Q: What does r2SCAN+rVV10 give for the band of the torsion of OH bonded to Si (one mode per cell) at the reacting site after the step O-H* + HfCp2Cl2 → O-Hf(C5H5)2Cl* + HCl on α-cristobalite SiO2(101) surface with 4.9 single silanol groups per nm² (1.6 nm² cell) (remark: such values missed their lab check in r2SCAN+rVV10; the product may have lower forms; less sure, as it couples to atoms that were held)?
A: The harmonic frequency is 505 cm⁻¹ and the harmonic wavenumber with deuterium substituted for hydrogen is 370 cm⁻¹.

Task: estimate the DFT-PBEsol result for the band of the C-H stretch of CH3 bonded to Si (the higher in wavenumber of 2 such; one mode per cell) at the reacting site after the step SiMe3(NMe2) → SiMe3* + NMe2* on clean β-Si3N4(0001) surface (1.5 nm² cell) (remark: such values missed their lab check in r2SCAN+rVV10; the product may have lower forms).
Answer: harmonic frequency 3052 cm⁻¹